Crystal, Case, Method, Remark, Oxygen K-edge absorption threshold shift ΔE relative to the same atom in the absence of the defect [eV], O K-edge XAS centroid shift vs. the same atom in the defect-free structure [eV]
amorphous InGaZnO4 (cooled at 3 K/ps), "O atom (neighbours Ga at 1.82 Å (which has 4 O), Ga at 1.89 Å (4 O), In at 2.24 Å (6 O); 1.53 Å from the defect) at an O vacancy (charge +2; the missing O was bonded to 2 Ga and 1 Zn; nearest metals Ga at 1.9 Å, Ga at 2.0 Å, Zn at 2.7 Å, Zn at 2.8 Å and Zn at 3.2 Å)", r2SCAN with a full core hole, such values missed their lab check; a learned potential made the glass, 1.14, 0.22